Simulation summary

When interstitial Ru in α-Al2O3 (R-3c) (charge +1, spin 1/2, about Ci symmetry, nucleus: Al with 6 O at 1.81 to 2.13 Å and 1 Ru at 2.24 Å, 2.24 Å from the atom with the most spin, mean of 2 alike) is calculated with HSE (remark: the isotropic part lacks core polarization), the principal ²⁷Al hyperfine coupling of smallest magnitude is -12.2 MHz, the ²⁷Al principal hyperfine constant Aii (middle in magnitude) is -15.2 MHz and the ²⁷Al principal hyperfine constant Aii (largest in magnitude) is -15.3 MHz.
We ran HSE on a pair made of germanium replacing aluminum and lithium replacing aluminum in AlN (aluminium nitride) (charge +1, spin 1, about C1 symmetry, nucleus: Al with 4 N at 1.86 to 1.90 Å, 4.61 Å from the atom with the most spin) (remark: the ground state is unsure; the isotropic part lacks core polarization) and found that its principal ²⁷Al hyperfine coupling of smallest magnitude is -12.7 MHz, its ²⁷Al principal hyperfine constant Aii (middle in magnitude) is -14.4 MHz and its ²⁷Al principal hyperfine constant Aii (largest in magnitude) is -14.8 MHz.